DFT results

According to TASK, Tl2Te3 (Cc) (on the r2SCAN+rVV10 structure) has a calculated direct gap E_g^dir of 1.18 eV. Measurements on Tl2Te3 (C2/c) find a band gap of 0.7 eV.
According to r2SCAN0, Cs2Hg6S7 (P42nm) (on the r2SCAN+rVV10 structure) has a calculated direct gap E_g^dir of 2.35 eV. When it is measured, the band gap is 1.61 eV.